Calculated properties

Task: estimate the r2SCAN meta-GGA result for ThRhAl [P-62m].
Answer: states at Fermi level with spin-orbit coupling 0.54 per eV per atom

Task: estimate the r2SCAN meta-GGA result for La8IrSn2 [C2/m, monoclinic].
Answer: states at Fermi level with spin-orbit coupling 1.04 per eV per atom

Task: estimate the r2SCAN meta-GGA result for Mg2Ir3Sn [R-3m].
Answer: states at Fermi level with spin-orbit coupling 0.65 per eV per atom

Task: estimate the r2SCAN+rVV10 result for Rb12PuO7 [R-3, rhombohedral].
Answer: states at Fermi level with spin-orbit coupling 0.10 per eV per atom